[PBE] trigonal Hf5ZrN6 (P-3m1), neutral Hf vacancy (V_Hf) (site 2 of 3), 36 atoms/cell: mean outward relaxation of the nearest neighbours around the defect = 0.078 Å, maximum atomic displacement in the host lattice = 0.080 Å